DFT results

GGA-PBEsol predicts that V substituting for Rh in L12 TaRh3 in Pm-3m (1 in 24) has a substitution energy of 0.74 eV.

rev-vdW-DF2 gives Nb2Ta (001) in I4/mmm (t_film = 9.8 Å) a density of electronic states g(E) within roughly 0.2 eV on either side of the Fermi level of 1.107 states/eV per atom.

PET-OMat-S (machine-learned potential) predicts that the neutral Cl self-interstitial (Cl(i)) in CsFeCl4 (caesium tetrachloroferrate(III)) in Pnma (pure-element reservoirs, 24-atom supercell) has a defect formation enthalpy ΔH_f of 0.13 eV.

HSE gives a Hf atom occupying a Nb lattice site (Hf(Nb)) (next to 3 S and 3 Se) in ordered LiNbSe1.5S0.5 in P3m1 (1 of 8 replaced) a computed largest E_g near the Fermi energy of 0.806 eV and a computed gap between the highest occupied and lowest unoccupied levels of 0.000 eV.